r2SCAN-D4//ωB97X-D3(BJ) gives the gas-phase dissociative electron attachment e⁻ + AlMe2(NHMe) → AlMe(NHMe)⁻ + CH3 (remark: not checked against measurements) a thermodynamic energy threshold E_thr at 0 K of 2.46 eV.
ωB97M-V//ωB97X-D3(BJ) gives the dissociative (e,2e) ionization of gas-phase Rh(SiH3)(CO)4 to CO⁺ and neutral Rh(SiH3)(CO)3 (remark: not checked against measurements) a thermodynamic energy threshold E_thr at 0 K of 14.88 eV.
ωB97M-V//ωB97X-D3(BJ) predicts that the process RhOI(g) + e⁻ → RhI(g) + O⁺(g) + 2e⁻ (remark: not checked against measurements) has a thermodynamic energy threshold E_thr at 0 K of 17.21 eV.
B2GP-PLYP-D3(BJ)//ωB97X-D3(BJ) predicts that the gas-phase DI channel e⁻ + AsF2Br → 2e⁻ + AsF2⁺ + Br (remark: not checked against measurements) has a thermodynamic energy threshold E_thr at 0 K of 11.87 eV.
PBE0-D3(BJ)//ωB97X-D3(BJ) gives the process GeFCl(g) + e⁻ → GeCl(g) + F⁺(g) + 2e⁻ (remark: not checked against measurements) a thermodynamic energy threshold E_thr at 0 K of 22.73 eV.
CCSD(T)//ωB97X-D3(BJ) gives the gas-phase dissociative ionization e⁻ + SeO2(OH) → SeO2⁺ + OH + 2 e⁻ (remark: not checked against measurements) a thermodynamic energy threshold E_thr at 0 K of 12.67 eV.
CCSD(T)//ωB97X-D3(BJ) predicts that the Ge⁺ + Br + 2e⁻ channel of gas-phase GeBr electron ionization (remark: not checked against measurements) has a thermodynamic energy threshold E_thr at 0 K of 11.21 eV.
CCSD(T)//ωB97X-D3(BJ) gives the gas-phase dissociative ionization e⁻ + ZnEt(OEt) → ZnEt + OEt⁺ (rearranged) + 2 e⁻ (remark: not checked against measurements) a thermodynamic energy threshold E_thr at 0 K of 10.19 eV.
PBE0-D3(BJ)//ωB97X-D3(BJ) predicts that gas-phase dissociative attachment (e + HfF(OH)2 → OH⁻ + HfF(OH)) (remark: not checked against measurements) has a thermodynamic energy threshold E_thr at 0 K of 3.90 eV.
r2SCAN-D4//ωB97X-D3(BJ) predicts that the gas-phase dissociative electron attachment e⁻ + Co(allyl)(CO)3 → Co(allyl)(CO)2⁻ + CO (remark: not checked against measurements; the double hybrid and the other functionals disagree) has a thermodynamic energy threshold E_thr at 0 K of 0.29 eV.
PBE0-D3(BJ)//ωB97X-D3(BJ) predicts that the gas-phase dissociative ionization e⁻ + AlMe(OAc) → Al(OAc)⁺ + CH3 + 2 e⁻ (remark: not checked against measurements) has a thermodynamic energy threshold E_thr at 0 K of 9.75 eV.
ωB97M-V//ωB97X-D3(BJ) gives the gas-phase dissociative electron attachment e⁻ + Ni(MeCp)H → NiH + MeCp⁻ (remark: not checked against measurements) a thermodynamic energy threshold E_thr at 0 K of 1.04 eV.
PBE0-D3(BJ)//ωB97X-D3(BJ) gives the gas-phase dissociative electron attachment e⁻ + AlMe2(CF3) → AlMe(CF3)⁻ + CH3 (remark: not checked against measurements) a thermodynamic energy threshold E_thr at 0 K of 1.85 eV.
B2GP-PLYP-D3(BJ)//ωB97X-D3(BJ) gives the dissociative (e,2e) ionization of gas-phase AlH2(NH3) to NH3⁺ and neutral AlH2 (remark: not checked against measurements) a thermodynamic energy threshold E_thr at 0 K of 11.00 eV.
r2SCAN-D4//ωB97X-D3(BJ) predicts that the gas-phase dissociative ionization e⁻ + IrCp(CO)(SMe2) → IrCp(CO)⁺ + Me2S + 2 e⁻ (remark: not checked against measurements) has a thermodynamic energy threshold E_thr at 0 K of 9.23 eV.
r2SCAN-D4//ωB97X-D3(BJ) gives the gas-phase ion-pair formation e⁻ + CH2FCN → CH2CN⁺ + F⁻ + e⁻ (parent molecule: fluoroacetonitrile) (remark: not checked against measurements) a thermodynamic energy threshold E_thr at 0 K of 11.10 eV.